Computed values

Calculations on V_OH defect (one H inside an O vacancy) in a-In-Ga-Zn-O with In:Ga:Zn = 4:1:1 (site mean) with DD-PBE0 (remark: a learned potential made the glass; not checked against measurements; in r2SCAN it would probably ionise first at some sites) yield a ΔE‡ of the lowest-barrier hop from H on metal to hydroxyl, defect charge +1 of 1.24 eV and a smallest activation energy for an elementary H jump between metal cations, charge state +1 of 1.60 eV. Calculations on interstitial H in amorphous In-Ga-Zn oxide (In:Ga:Zn = 1:4:1) (mean over sites) with HISS (remark: a learned potential made the glass; not checked against measurements) yield an Ea,min (single proton hop to another O, q = +1) of 0.76 eV. With HSE, we obtain for a substitutional H on an O site in amorphous indium gallium oxide (In/Ga = 1/2) (averaged over 3 sites with In2Ga1 surroundings) (remark: a learned potential made the glass; not checked against measurements) a ΔE‡ of the lowest-barrier hop from H on metal to hydroxyl, defect charge +1 of 1.42 eV. Calculations on amorphous gallium zinc oxide (Ga:Zn = 1:5 in atomic ratio) with interstitial hydrogen (site mean) with HSE (remark: a learned potential made the glass; not checked against measurements) yield an Ea,min (single proton hop to another O, q = +1) of 0.78 eV and a smallest activation energy for an elementary H jump between metal cations, charge state -1 of 0.82 eV. With HSE06 (relaxed in HSE06), we obtain for interstitial H in amorphous Ga-Zn oxide (Ga:Zn = 5:1) (mean over sites) (remark: a learned potential made the glass; not checked against measurements) an Ea,min (single proton hop to another O, q = +1) of 0.70 eV, a smallest activation energy for an elementary H jump between metal cations, charge state -1 of 0.81 eV and a ΔE‡ of the lowest-barrier hop from H on metal to hydroxyl, defect charge -1 of 1.30 eV. Calculations on an O vacancy holding one H in amorphous InGaZnO4 (mean over 6 sites with 1 In + 1 Ga + 1 Zn around the site) with HSE (remark: a learned potential made the glass; not checked against measurements; in r2SCAN it would probably ionise first at some sites) yield a smallest activation energy for an elementary H jump between metal cations, charge state +1 of 2.06 eV. Calculations on a-In-Ga-Zn-O (In:Ga:Zn = 1:3:2) containing an H_i defect (averaged over 4 sites with Ga1Zn1 surroundings) with HSE (remark: a learned potential made the glass; not checked against measurements; in r2SCAN it would probably ionise first at some sites; a larger cell would probably lower r2SCAN's barrier at some sites) yield a ΔE‡ of the lowest-barrier hop from H on metal to hydroxyl, defect charge -1 of 1.35 eV. With DD-PBE0, we obtain for V_O in amorphous In-Ga-O (In:Ga = 2:1 at. ratio) (site mean) (remark: a learned potential made the glass; not checked against measurements; only 16 of 32 sites gave a value; in r2SCAN it would probably ionise first at most sites; a larger cell would probably lower r2SCAN's barrier at most sites) an Em,min for one vacancy hop, q = 0 of 2.06 eV.